Computed values

- Ga$_{4}$C [#166], +0.5% biaxial strain in the (0001) plane: r2SCAN length of lattice vector a 7.543 angstrom, unit cell dimension c 17.10 angstrom, D$_{calc}$ 5.161 g/cc, mean distance to the closest neighbouring atom 2.051 angstrom, minimum first-shell distance around Ga 2.103 angstrom, longest Ga bond length in the first coordination shell 2.657 angstrom
- BaCuCoAs2 [I-4m2], -2% biaxial strain in the (001) plane: PBE D(E) averaged from about 0.2 eV below to about 0.2 eV above E$_{F}$ 0.850 states/eV per atom, electron spin polarization in an energy window around E$_{F}$ -19.61 %, highest spin moment of any atom 0.650 μB, ΔE vs. the undeformed cell 4.258 meV atom⁻¹, average in-plane stress (tensile positive) -1.505 GPa
- GeTiO$_{3}$ [#221]: PBE+U m$_{e}$* 0.28 m0
- GaPO4 [I-4]: r2SCAN m$_{e}$* 0.55 m0
- Mg$_{4}$TeSe$_{3}$ [#160], -3% biaxial strain in the (0001) plane: PBE mean atomic volume 27.6 Å^3/atom
- fcc cadmium metal, at 8 GPa: rSCAN D(E) averaged from about 0.2 eV below to about 0.2 eV above E$_{F}$ 0.345 states/eV per atom
- CoNi$_{3}$Si$_{8}$ [#65], +6.75% shear strain between [100] and [001]: PBEsol D(E) averaged from about 0.4 eV below to about 0.4 eV above E$_{F}$ 0.203 states/eV per atom, ΔE vs. the undeformed cell 8.801 meV atom⁻¹, shearing stress 3.216 GPa
- Pb$_{4}$SeS$_{3}$ [#123]: rev-vdW-DF2 theoretical energy band gap 0.28 eV
- GeBiSbSe$_{4}$ [#160]: rev-vdW-DF2 enthalpy of formation -0.28 eV per atom
- ScGaZnO$_{4}$ [#160]: HSE06 theoretical smallest valence-to-conduction band gap at the same k-point 3.973 eV
- HfZr$_{2}$TiSi$_{4}$ [#6]: PBE mean atomic volume 16.9 Å^3/atom
- AgCuN [#194]: PET-OMat-S (machine-learned potential) enthalpy of formation 0.74 eV per atom